{"compound": "BaSi₂P₂", "space_group": "#105", "method": "r2SCAN meta-GGA", "shear modulus [GPa]": 41.1, "Young's modulus of elasticity [GPa]": 101, "Poisson coefficient": 0.23, "ρ_calc [g/cm^3]": 3.61, "bulk modulus B [GPa]": 62.2, "elastic anisotropy index Aᵁ": 0.16}
{"compound": "Au₆Pd₇Ca₄", "space_group": "#229", "method": "r2SCAN meta-GGA", "shear modulus [GPa]": 18.4, "Young's modulus of elasticity [GPa]": 52.2, "Poisson coefficient": 0.42, "ρ_calc [g/cm^3]": 10.7, "bulk modulus B [GPa]": 103, "elastic anisotropy index Aᵁ": 0.14}